## c-BN, oxygen-for-nitrogen substitution paired with a boron vacancy, charge +1, spin 3/2, about C3v symmetry, nucleus: B with 4 N at 1.53 to 1.57 Å, 1.53 Å from the atom with the most spin, mean of 6 alike
PBEsol on HSE06 geometries results
remark: a state with opposed spins is lower; not HSE06's ground state
¹¹B isotropic HFCC: -4.75 MHz
axial part b of the boron-11 hyperfine tensor (where A∥ = a + 2b): 0.85 MHz
C<sub>Q</sub>(¹¹B): 0.28 MHz
Voronoi spin population of the atom: 0.001 electrons